First-principles data

We ran detailed balance with unit sticking on optB88-vdW//rev-vdW-DF2 on Al(Me-amd)(CH3)2 on the Al/Ir-terminated IrAl(110) surface (Me-amd: N,N'-dimethylacetamidinate) (remark: the same calculation in rev-vdW-DF2 missed its lab check on binding energies) and found that its log10 of the rate constant for desorption in s⁻¹ at 200 °C is 1.1, its log10 of the rate constant for desorption in s⁻¹ at 300 °C is 4.6 and its log10 of the rate constant for desorption in s⁻¹ at 400 °C is 7.1.

We ran r²SCAN on the bcc Mo(110) / 44.3 O atoms per nm² / bcc W(110) junction (listed from the bottom up, strained by up to 0.3%, close-packed rows parallel) (remark: this method missed its lab check; an idealized interface; the parted faces rebuild; a lower structure may exist) and found that its work of separation at the weakest cut is 0.74 J/m2.

When monoclinic HfO2 with a (021) twin boundary is calculated with r²SCAN (remark: not checked against measurements), the excess energy of the grain boundary per unit area is 1.268 J/m2 and the BFV (boundary free volume per unit area) is 0.18 Å.

When the band of the bend of NH bonded to Mo and N (mixed with the rock of NH2 bonded to N; the higher in wavenumber of 2 such; one mode per cell) at the reacting site after the step N-MoF5* + N2H4 → N-MoF4(NHNH2)* + HF (earlier: MoF6 binds at N-H and loses F as HF; one surface proton had also moved) on β-Si3N4(0001) with 6.0 NH2 and 6.0 NH per nm² (1.5 nm² cell) is calculated with r2SCAN+rVV10 (remark: not checked against measurements; the product may have lower forms), the absolute IR intensity A per cell (E-field perpendicular to the surface) is 0.6 km/mol.

When the Langmuir–Hinshelwood step cyclo[CH(O)CH2CH2CHCHCH](a) + O(a) → cyclo[CH(O)CH2CHCHCHCH](a) + OH(a) over Rh(111) is calculated with harmonic transition-state theory on RPBE//rev-vdW-DF2, the log10 k_fwd (s⁻¹ per site, unit coverages) at 200 °C is 0.0, the log10 k_fwd (s⁻¹ per site, unit coverages) at 300 °C is 2.3, the log10 k_fwd (s⁻¹ per site, unit coverages) at 400 °C is 4.0 and the log10 of the reverse rate constant in s⁻¹ at 300 °C, per site at unit coverages is 4.7.

When COH* → OH* + C* on Si-terminated tetragonal MoSi2(112) is calculated with harmonic transition-state theory on rev-vdW-DF2 (remark: this method missed its lab check on barriers), the log10 of the forward rate coefficient in s⁻¹ at 200 °C is 1.6, the log10 of the forward rate coefficient in s⁻¹ at 300 °C is 3.6 and the log10 of the forward rate coefficient in s⁻¹ at 400 °C is 4.9.

We ran r2SCAN + T-matrix and Boltzmann transport on carbon at the oxygen position in rutile germania (space group P4_2/mnm) (neutral, 1e20 defects/cm³, 300 K, relaxation-time approximation) (remark: this method missed its lab check; the change in the bonds probably reaches beyond the atoms calculated) and found that its frequency below which phonons carry 50% of the heat is 3.9 THz and its phonon mean free path (MFP) at which cumulative κ reaches 50% of the total is 68 nm.

When an O atom (bonded to 1 In and 3 Zn; 2.82 Å from the defect) at an O vacancy holding one H (charge -1; as H on metal; the missing O was bonded to 1 In and 3 Zn; nearest metals Ga at 1.5 Å, In at 1.8 Å, Zn at 2.5 Å, Zn at 2.6 Å and Zn at 3.3 Å) in In-Ga-Zn oxide (amorphous, 1:1:4 metal atomic ratio) is calculated with HSE06 on r2SCAN geometries (remark: such values missed their lab check; a learned potential made the glass; metals trap two of the electrons, and in HSE06 such forms are almost never as stable as charge +1), the C_Q (e²qQ/h) of ¹⁷O is -2.18 MHz.